Formula, Functional, Remark, "Enthalpy of activation at 298 K (singlet pathway, from separated reactants) [kJ/mol]"
the gas-phase ligand exchange TaH2I3 + AlH3 → TaH3I2 + AlH2I, CCSD(T)//ωB97X-D3(BJ), "not checked against measurements; the saddle lies below the separated products; its basis overbinds saddles with such heavy atoms, so the barrier is probably too low", -121.7